Simulation summary

- PtSTe in P3m1, (11-20) surface, 9.6 Å film: PBEsol density of states N(E) averaged over approximately E_F ± 0.2 eV 0.427 states/eV per atom
- vanadium dioxide(R), (100) surface plane, 9.1-Å-thick slab: PBE electron work function 5.54 eV; vs measured: VO2 (P21/c): work function 4.81 eV
- yttrium scandium nitride YSc2N3 in I4/mmm, (110) surface plane, 6.9-Å-thick slab: AM05 γ_surf 1.12 J/m2
- aluminum indium gallium nitride Al3InGa2N6 in P1, Mn_Al (site 2 of 3), 1 out of 9: HSEsol computed E_gap (HOMO-LUMO) 1.612 eV, M_tot per cell 4 Bohr magnetons, maximum local spin moment 3.265 Bohr magnetons
- zircon-type thorium germanate, La_Th, 1 out of 6: r²SCAN+D3(BJ) (remark: doubtful: it includes the strain energy of another functional's geometry) ΔE_sub 4.02 eV
- TiZrS4 in P3m1, neutral Ti vacancy, 24-atom cell: PBE+D3(BJ) average outward movement of the atoms coordinating the defect site -0.022 Å, largest displacement of a host atom 0.106 Å
- (0001)-oriented A-type lutetium oxide surface, 11.5-Å-thick slab: PBE mean NN distance 2.222 Å, slab thickness d between the centres of the outermost atoms 9.952 Å, separation of the closest pair of atoms 2.143 Å
- rhodium iridium oxide Rh3IrO8 in C2/m, In_Rh (site 1 of 2), 1 out of 6: RPBE density of states N(E) averaged over approximately E_F ± 0.4 eV 0.549 states/eV per atom
- WMoGe2Si2 in C2/m, V_Mo^×, calculated in a cell of 36 atoms: PBEsol average outward movement of the atoms coordinating the defect site -0.043 Å, largest displacement of a host atom 0.064 Å
- (11-20)-oriented InAl2P2As surface in P3m1, 4.0-Å-thick slab: PBEsol electron affinity (EA) 3.75 eV
- CsNa2BO3 in Pmmn, (100) surface, 8.8 Å film: SevenNet-l3i5+D3(BJ) (machine-learned potential) γ_surf 0.91 J/m2
- niobium diantimonide (NbSb2) in C2/m, (010) surface plane, 7.2-Å-thick slab: r2SCAN electron work function 4.49 eV
- hafnium titanate (HfTiO4) in C2/m, (100) surface plane, 10.1-Å-thick slab: RPBE ionization energy 5.59 eV
- yttrium scandium aluminum nitride YScAl2N4 in R-3m: MACE-MPA-0+D3(BJ) (machine-learned potential) incompressibility 224 GPa
- ThPd in Pnma: r²SCAN+SOC (remark: doubtful: it includes the strain energy of another functional's geometry) E_form -0.79 eV/atom
- Ti3Mo3Al2C4 in P3m1: PET-OMAD-S (machine-learned potential) G_H 120.1 GPa, Hill Young's modulus E_H 297.0 GPa, elastic tensor component C11 331.2 GPa, elastic tensor component C12 103.7 GPa, elastic tensor component C13 126.8 GPa, elastic tensor component C33 314.2 GPa
- Ga4As3P in P-43m, V_As^×, calculated in a cell of 32 atoms: PBEsol average outward movement of the atoms coordinating the defect site -0.272 Å, largest displacement of a host atom 0.289 Å
- (11-20)-oriented intermetallic Ru2RhCo2 surface in R3m, 5.2-Å-thick slab: PET-OMat-S (machine-learned potential) γ_surf 2.47 J/m2
- intermetallic ScAlGa in Imma: PET-OMAD-S (machine-learned potential) G_H 59.70 GPa, Hill Young's modulus E_H 145.1 GPa, largest normal-mode wavenumber at the simulation cell's Brillouin-zone center 428.5 cm-1, enthalpy of mixing ΔH_mix from the Fd-3m end members ScAl2 and ScGa2 -20.47 meV atom⁻¹, Poisson's ratio (Voigt–Reuss–Hill average) 0.215, polycrystalline P-wave velocity 6.004 km s⁻¹
- TiCd in P4/nmm, (100) surface, 5.7 Å film: PBE computed band gap 0.00 eV
- Au7Cu in C2/m, neutral Au vacancy (site 3 of 4), 24-atom cell: LDA density of states N(E) averaged over approximately E_F ± 0.4 eV 0.287 states/eV per atom
- 3R graphite (carbon), N_C, 1 out of 32: rev-vdW-DF2 unit-cell parameter a 2.461 Å, lattice parameter c 9.918 Å, average nearest-neighbor distance at the 3-coordinate dopant site 1.409 Å, lattice volume change on a per-atom basis -1.019 %
- rubidium trisulfide (Rb2S3) in Cmc2_1, (100) surface plane, 11.3-Å-thick slab: HSE06@PBE ionization energy 5.11 eV
- (010)-oriented alpha-lead fluoride surface, 7.7-Å-thick slab: PBE+rVV10L electron affinity (EA) 2.23 eV